DFT results

1. Eu2P3O10 (space group Cm, #8): r²SCAN resistivity times mean free path along worst axis 995 ×10⁻¹⁶ Ω m², spin polarisation of current 100 %
2. Pt12Si5 (space group I4/m, #87): r²SCAN resistivity times mean free path along worst axis 23.9 ×10⁻¹⁶ Ω m²
3. Sr2Pt3GeSi4 (space group P-4m2, #115): r²SCAN resistivity times mean free path along worst axis 50.5 ×10⁻¹⁶ Ω m²
4. SrCu4Ag (space group Cmmm, #65): r²SCAN resistivity times mean free path along worst axis 15.7 ×10⁻¹⁶ Ω m²
5. AgAu5Al4 (space group Immm): r²SCAN resistivity times mean free path along worst axis 15.3 ×10⁻¹⁶ Ω m²
6. Ni2Cu3 (space group R-3m, #166): r²SCAN resistivity times mean free path along worst axis 9.88 ×10⁻¹⁶ Ω m², spin polarisation of current 25 %
7. Ag3Zn4In (space group Pmma, #51): r²SCAN resistivity times mean free path along worst axis 11.8 ×10⁻¹⁶ Ω m²
8. BaCaRu2Ge2 (space group P4mm): r²SCAN resistivity times mean free path along worst axis 40.8 ×10⁻¹⁶ Ω m²